Computed values

Q: What does r²SCAN+rVV10 give for monoclinic KCmSiSe$_4$ in P2$_1$?
A: The net moment is 0.00 μB per formula unit.

Q: What does r²SCAN+rVV10 give for monoclinic CmIBr$_2$ in C2/m?
A: The net moment is 0.00 μB per formula unit.

Q: What does DFT (r2SCAN) give for Cm6TeO12 in R-3?
A: The net moment is 0.00 μB per formula unit.

Task: estimate the DFT (r2SCAN) result for rhombohedral AmCm$_4$O$_{10}$ in R-3m.
Answer: net moment 29 μB per formula unit, magnetisation 1.70 T and spin polarisation at Fermi level 100 %

Task: estimate the DFT (r2SCAN) result for Ra2CmF8 in C2/m.
Answer: net moment 6 μB per formula unit and magnetisation 0.38 T

Q: What does DFT (r2SCAN) give for hexagonal FrCmO$_2$ in P6$_3$/mmc?
A: The net moment is 0.00 μB per formula unit.

Q: What does r²SCAN+U give for tetragonal CaCoCmO$_4$ in I4mm?
A: The net moment is 0.00 μB per formula unit.

Q: What does DFT (r2SCAN) give for monoclinic CmAsO$_3$ in P2$_1$/m?
A: The net moment is 0.00 μB per formula unit.